When rhombohedral Ni5Cm4Hf5Ge4As2F10 (R3m) is calculated with HSE06, the theoretical VBM–CBM gap is 0.1 eV.
When tetragonal CoSbO4 (I4_1md) is calculated with HSE06, the atomic volume is 10 Å^3/atom.
When orthorhombic MoMn2Co3B3 (Pmma) (double counting: fixed, bands: r2scan, kelvin: 600) is calculated with r²SCAN+DMFT at 600 K with a fixed double counting, paramagnetic, the paramagnetic DMFT band gap is 0.0 eV and the instantaneous local moment from dynamical mean-field theory is 2.64 Bohr magnetons.
When rhombohedral Mg5Mn3O8 (R-3m) is calculated with r²SCAN+U, the theoretical VBM–CBM gap is 2.9 eV.
When monoclinic YCuFeO4 (P2/m) is calculated with r²SCAN+U, the ΔE_f is -2.2 eV per atom.
When rhombohedral CaNdCo2 (R3m) is calculated with r2SCAN, the formation energy ΔE_cp relative to the most competing phases is 36 meV/atom.
We ran r²SCAN+rVV10 on trigonal Ru2P2Se (P-3m1) and found that its ΔE_f is -0.3 eV per atom.
We ran r²SCAN+rVV10 on the (0001) surface of Sc2MnCo3 (P63/mmc) and found that its WF is 3.1 eV.